DFT results

Formula  Space group  System  Theory  Remark  Theoretical E_LUMO − E_HOMO (shear strain = 17.5%, zero if carrier-doped by the guest) [eV]  Theoretical E_LUMO − E_HOMO (shear strain = 21%, zero if carrier-doped by the guest) [eV]  Theoretical E_LUMO − E_HOMO (shear strain = 24.5%, zero if carrier-doped by the guest) [eV]  Theoretical E_LUMO − E_HOMO (shear strain = 28%, zero if carrier-doped by the guest) [eV]  Theoretical E_LUMO − E_HOMO (shear strain = 31.5%, zero if carrier-doped by the guest) [eV]  Theoretical E_LUMO − E_HOMO (shear strain = 35%, zero if carrier-doped by the guest) [eV]
gallium arsenide  #216  ordered alloy formed by replacing 1 out of every 8 As atoms with Bi, electrically neutral F-43m cell of Ga8As7Bi, shear loading along [11-2] on (111), fully relaxed apart from the imposed shear  r2SCAN  on a k-mesh that may miss the band edges  0.00  0.00  0.00  0.00  0.00  0.00